First-principles data

Formula; Space group; System; Theory; Remark; Result
barium titanium oxide (BaTiO3); C2/m; (001) facet, 18.1-Å-thick slab; GAM; -; E_vac − E_VBM 5.91 eV
Co5IrPd6; P3m1; middle pair; HSE; doubtful: it includes the strain energy of another functional's geometry; pairwise interaction energy ΔE_int (positive = repulsive) -0.167 eV
mercury zinc telluride (Hg3Zn2Te5); Imm2; (100) facet, 6.7-Å-thick slab; r²SCAN; -; calculated Eg 1.39 eV
Pd3Zn2O8; C2/m; (110) surface, 10.0 Å film; GGA-PBEsol; -; E_vac − E_VBM 6.34 eV
Ge3SiO8; C2; neutral Si-on-Ge antisite (site 1 of 2), 24-atom cell; HSE06@PBE; -; "calculated maximum gap around the Fermi energy 6.100 eV; calculated HOMO-LUMO gap 6.100 eV"
intermetallic Hf2MnCo3; R-3m; -; BEEF-vdW; -; "average DOS within approximately ±0.4 eV of the Fermi level 1.085 states/eV per atom; electron spin polarization in an energy window around EF -2.48 %; largest local magnetic moment (spin contribution) 2.079 μ_B"
VW2CN2; P-6m2; -; r²SCAN; -; "lattice parameter a 2.854 Å; cell parameter along the c axis 8.287 Å"
palladium phosphide (Pd2P); Fm-3m; (110) facet, 10.0-Å-thick slab; GGA-PBEsol; -; surface energy per unit area 1.01 J m⁻²
hafnium titanium nitride (Hf3Ti5N8); R-3m; -; r2SCAN+D3(BJ); -; average DOS within approximately ±0.4 eV of the Fermi level 0.371 states/eV per atom
intermetallic La3Pt2CuIn3; P-62m; -; GGA-PBEsol; -; K0 89 GPa
V; Pm-3n; (001) facet, 4.1-Å-thick slab; r²SCAN; -; average DOS within approximately ±0.2 eV of the Fermi level 1.733 states/eV per atom
Al7P4Sb3; R3; -; PET-MAD-S 1.6 (machine-learned potential); -; "C44 33.70 GPa; Hill-averaged Poisson ratio 0.257; empirically estimated Vickers hardness 5.699 GPa; longitudinal sound speed in the polycrystalline material 5.867 km s⁻¹; transverse wave speed cT in a polycrystalline solid 3.355 km s⁻¹; Debye temperature (elastic) 384.8 K"
intermetallic Ir3Zn2; R-3m; (10-11) facet, 9.4-Å-thick slab; HSE; -; vacuum work function 4.86 eV
intermetallic KAg2; P63/mmc; Rb atom occupying a K lattice site, site fraction 1/12; HSE; -; average DOS within approximately ±0.4 eV of the Fermi level 0.275 states/eV per atom
Ba2CN2Br2; C2/m; (010) facet, 6.9-Å-thick slab; r2SCAN+SOC; -; E_vac − E_VBM 4.59 eV
rubidium nickel antimonide (Rb2NiSb2); -; (100) surface slab, approximately 7 Å thick, indexed in the ordered unit cell, with P on the outermost Sb sites; GGA-PBEsol; -; electron affinity (EA) 1.07 eV
tungsten iron phosphide (W2Fe3P); P63/mmc; neutral P vacancy, 36-site supercell, all Δμ = 0 relative to the elemental phases; PET-OMat-S (machine-learned potential); -; energy of formation 3.19 eV
Mg2Sc2Co; I4/mmm; (001) surface, 10.0 Å film; HSE; doubtful: it includes the strain energy of another functional's geometry; surface energy per unit area 0.79 J m⁻²
MgZrCo4; F-43m; Sn substituting for Mg, 1 in 4; SCAN+rVV10; -; "average DOS within approximately ±0.4 eV of the Fermi level 0.789 states/eV per atom; electron spin polarization in an energy window around EF -39.75 %; net spin magnetic moment per cell 20.21 μ_B; largest local magnetic moment (spin contribution) 1.571 μ_B"
Hg3Zn5S5Se3; P3m1; Br atom occupying a Se lattice site (next to 4 Hg), site fraction 1/9; GGA-PBEsol; doubtful: the moment doesn't fit the electron count, so bands are partly filled on this k-mesh; "net spin magnetic moment per cell 0.526 μ_B; largest local magnetic moment (spin contribution) 0.026 μ_B"
intermetallic Cs3RbHg2Sn2; Pm; Sr atom occupying a Rb lattice site, site fraction 1/4; HSE; -; energy of substitution 0.20 eV
Sn4GeS4Se6; Cm; sheet, 1 layer; LDA; -; electron affinity (EA) 5.70 eV
intermetallic MnPdNiGa; I-4m2; (100) facet, 9.5-Å-thick slab; r²SCAN; -; "average nearest-neighbor distance 2.537 Å; geometric slab thickness excluding atomic radii 8.093 Å; separation of the closest pair of atoms 2.430 Å"
Hf3ZrSeTe7; Cm; freestanding sheet, 1-layer-thick film; HSE06+D3(BJ); -; E_vac − E_VBM 4.91 eV
intermetallic Ta2Al; I4/mcm; (101) facet, 9.9-Å-thick slab; HSE; -; average DOS within approximately ±0.2 eV of the Fermi level 0.612 states/eV per atom
palladium gold selenide (Pd2AuSe3); P-3m1; neutral Pd interstitial, 36-site supercell, all Δμ = 0 relative to the elemental phases; r2SCAN+SOC; doubtful: it includes the strain energy of another functional's geometry; energy of formation -0.16 eV
titanium vanadium silicide (Ti7VSi8); Pmmm; Mn atom occupying a Ti lattice site (site 5 of 5), site fraction 1/14; SCAN+rVV10; doubtful: it includes the strain energy of another functional's geometry; energy of substitution 0.70 eV
Mg3Y3CuZnGa; P3; neutral C interstitial, 27-atom cell, from the pure elements; TM; doubtful: it includes the strain energy of another functional's geometry; energy of formation 0.36 eV
yttrium indium selenide (YInSe3); P21/m; (010) facet, 14.5-Å-thick slab; HLE16; -; E_vac − E_VBM 6.57 eV
barium scandium hafnium oxide (BaSc2HfO6); Pmc21; neutral Sc vacancy, 40-atom simulation cell; r²SCAN; -; "net spin magnetic moment per cell 3 μ_B; largest local magnetic moment (spin contribution) 0.777 μ_B"
platinum nitride (PtN2); -; (001) surface slab, thickness ≈ 12 Å, P substituted for the outermost N; TM; -; calculated Eg 0.00 eV
terbium scandium germanide (TbScGe); I4/mmm; -; GGA-PBEsol; -; E_form -0.75 eV per atom